Simulation summary

F-43m ZnS(110) on Ibam SiS2(010); r2SCAN+rVV10; interfacial work of separation: 0.157 J m-2; minimum interfacial distance: 3.49 angstrom; interface dipole (ID): 0.0844 eV
cubic KMgF3(100)/tetragonal SnO(001) interface; r2SCAN+rVV10; interfacial work of separation: 0.313 J m-2; minimum interfacial distance: 3.32 angstrom; interface dipole (ID): 0.627 eV
P63/mmc PdTe(10-10) on Pm-3m BaZrO3(110); r2SCAN+rVV10 (remark: this method failed a lab check: work of separation); interfacial work of separation: 0.606 J m-2
cubic InAs(100)/cubic PbS(100) interface; r2SCAN+rVV10; interfacial work of separation: 0.686 J m-2; minimum interfacial distance: 2.63 angstrom; interface dipole (ID): 0.451 eV
cubic NaCl(100)/monoclinic Te2O5(100) interface; r2SCAN+rVV10; interfacial work of separation: 0.267 J m-2; minimum interfacial distance: 2.23 angstrom; interface dipole (ID): -0.836 eV
Fm-3m SrO(100) on I41/a SrMoO4(001); r2SCAN+rVV10; interfacial work of separation: 0.771 J m-2; minimum interfacial distance: 2.49 angstrom; interface dipole (ID): -1.32 eV
cubic In2O3(110)/cubic Na2Te(110) interface; r2SCAN+rVV10; interfacial work of separation: 1.14 J m-2; minimum interfacial distance: 2.24 angstrom; interface dipole (ID): 0.265 eV
cubic Mo(111)/hexagonal BN(0001) interface, fit 2; r2SCAN+rVV10 (remark: this method failed a lab check: work of separation); interfacial work of separation: 0.511 J m-2
cubic CdF2(110)/tetragonal CaGeN2(110) interface; r2SCAN+rVV10; interfacial work of separation: 1.71 J m-2; minimum interfacial distance: 1.91 angstrom; interface dipole (ID): 0.262 eV
hexagonal TaS2(0001)/hexagonal MoN(11-20) interface; r2SCAN+rVV10; interfacial work of separation: 1.75 J m-2; minimum interfacial distance: 2.40 angstrom; work function difference (TaS2 minus MoN): 1.98 eV
orthorhombic Mo2C(010)/tetragonal ZnF2(100) interface; r2SCAN+rVV10 (remark: this method failed a lab check: work of separation); interfacial work of separation: 1.88 J m-2
P-6m2 NbN(10-10) on Pnma CaSnO3(010); r2SCAN+rVV10 (remark: this method failed a lab check: work of separation); interfacial work of separation: 1.81 J m-2
cubic Mo(100)/cubic MgAl2O4(110) interface, fit 3; r2SCAN+rVV10 (remark: this method failed a lab check: work of separation); interfacial work of separation: 1.88 J m-2
film of Bi(0001) on K-terminated KMgF3(001); r2SCAN+rVV10 (remark: this method failed a lab check: a work of adhesion's change between two substrates); interfacial work of separation: 0.150 J m-2; effective work of adhesion min(W_sep, 2γ_metal): 0.155 J m-2; equilibrium wetting angle θeq: 120 deg
C2/m Nb6C5(021) on P42/mnm MgF2(101); r2SCAN+rVV10 (remark: this method failed a lab check: work of separation); interfacial work of separation: 1.19 J m-2
cubic Fe(110)/cubic NaCl(100) interface, fit 2; r2SCAN+rVV10 (remark: this method failed a lab check: work of separation); interfacial work of separation: 0.477 J m-2
cubic Mo(100)/W(100) [Im-3m] interface, fit 4; r2SCAN+rVV10; interfacial work of separation: 8.61 J m-2; minimum interfacial distance: 2.73 angstrom; work function difference (Mo minus W): -0.339 eV
film of Os(0001) on Mo-terminated MoC(0001); r2SCAN+rVV10; interfacial work of separation: 5.83 J m-2; effective work of adhesion min(W_sep, 2γ_metal): 5.83 J m-2; equilibrium wetting angle θeq: 53.2 deg; interfacial distance: 2.27 angstrom
Pm-3m BaNbO3(100) on C2/m Ni3Sn4(001); r2SCAN+rVV10; interfacial work of separation: 1.58 J m-2; minimum interfacial distance: 1.96 angstrom; work function difference (BaNbO3 minus Ni3Sn4): -2.04 eV
Pnma Ir2Si(100) on Pnma SnS(100); r2SCAN+rVV10 (remark: this method failed a lab check: work of separation); interfacial work of separation: 2.22 J m-2
Fm-3m Au(100) on P42/mnm ZnSb2O6(100); r2SCAN+rVV10 (remark: this method failed a lab check: work of separation); interfacial work of separation: 0.869 J m-2
cubic Ir(110)/cubic TaIr3(110) interface, fit 2; r2SCAN+rVV10; interfacial work of separation: 7.56 J m-2; minimum interfacial distance: 2.74 angstrom; work function difference (Ir minus TaIr3): 0.944 eV
tetragonal NbRu(101)/hexagonal AlN(11-20) interface; r2SCAN+rVV10 (remark: this method failed a lab check: work of separation); interfacial work of separation: 3.41 J m-2
orthorhombic LaYO3(100)/cubic ZnCr2O4(110) interface; r2SCAN+rVV10; interfacial work of separation: 2.65 J m-2; minimum interfacial distance: 1.90 angstrom; interface dipole (ID): -1.77 eV